When intermetallic SrPd2Al(011) surface (space group Pnma, no. 62) is calculated with DFT (r2SCAN), the work function is 2.15 eV. When a (101)-oriented surface of molybdenum cobalt boride (MoCoB) (space group Pnma, no. 62) (no spin) is calculated with DFT (r2SCAN), the work function is 4.82 eV. When intermetallic YGa(010) surface (space group Cmcm, no. 63) is calculated with r2SCAN+rVV10, the work function is 2.98 eV. When Al7Ti8SbN16(301) surface (space group P-1, no. 2) is calculated with DFT (r2SCAN), the work function is 2.74 eV. When Ge3Se4(0001) surface (space group R-3m, no. 166) is calculated with r2SCAN+rVV10, the work function is 5.22 eV. When a (001)-oriented surface of lanthanum nickel phosphide (LaNi2P2) (space group I4/mmm, no. 139) (no spin) is calculated with DFT-PBEsol, the work function is 2.11 eV. We ran DFT (r2SCAN) on a (010)-oriented surface of zirconium tantalum carbide (Zr2TaC2) (space group C2/c, no. 15) and found that its work function is 2.64 eV. We ran r2SCAN+rVV10 on a (310)-oriented surface of molybdenum zinc nitride (Mo3Zn2N) (space group P4132, no. 213) and found that its work function is 4.54 eV. We ran r2SCAN+rVV10 on a (105)-oriented surface of hafnium titanium nitride (HfTi2N2) (space group Immm, no. 71) and found that its work function is 3.21 eV. We ran DFT (r2SCAN) on the (0001) surface of Nd5Si3C (space group P63/mcm) and found that its work function is 2.34 eV. When the (102) surface of YZrMn4Ge4 (space group P4/mmm) is calculated with DFT (r2SCAN), the work function is 3.85 eV. When intermetallic LiIrAl2(110) surface (space group Fm-3m, no. 225) is calculated with DFT (r2SCAN), the work function is 4.31 eV. We ran DFT (r2SCAN) on a (10-14)-oriented surface of nickel platinum silicide (Ni2PtSi4) (space group R-3m, no. 166) (no spin) and found that its work function is 4.88 eV. When a (321)-oriented surface of titanium zinc antimonide (Ti6ZnSb) (space group Pm-3, no. 200) is calculated with DFT-PBEsol, the work function is 3.66 eV. We ran DFT (r2SCAN) on a (170)-oriented surface of tantalum tungsten boride (TaWB) (space group Cmcm, no. 63) and found that its work function is 4.83 eV. We ran DFT (r2SCAN) on H-phase Ti2AlC(10-10) surface and found that its work function is 4.06 eV.